Computed values

Within HSE06 on r²SCAN geometries, substitutional Co on the C site at the Lomer dislocation core in C (carbon) (Fd-3m, cubic) (Burgers vector 1/2⟨110⟩, line along ⟨110⟩, glide plane (001), core structure: 5/7 ring, one defect per 10.1 Å of line) (remark: the same calculation in r2SCAN missed its lab check in Si; the crystal between the cell's cores is strongly sheared) is found to have a binding energy to the dislocation (positive = attractive) for a mid-gap Fermi level, charge state -1 at the core and 0 in the bulk of 5.40 eV, a binding energy to the dislocation in charge state +1 (positive = attractive) of 3.41 eV, a binding energy to the dislocation in charge state 0 (positive = attractive) of 4.95 eV, a binding energy to the dislocation in charge state -1 (positive = attractive) of 6.02 eV and a binding energy to the dislocation in charge state -2 (positive = attractive) of 6.46 eV.
Within HSE06 on r²SCAN geometries, interstitial Na at the core of the 30° Shockley partial dislocation with Cd core atoms in CdTe (cadmium(II) telluride) (F-43m, cubic) (Burgers vector 1/6⟨112⟩, line along ⟨110⟩, glide plane (111), core structure: glide set, unreconstructed, one defect per 18.5 Å of line) (remark: the same calculation in r2SCAN missed its lab check in Si; only the best place tried, as it's hardly bound or is repelled; includes the potential of a charged line, which depends on the cell) is found to have a binding energy to the dislocation in charge state +1 (positive = attractive) of -0.10 eV.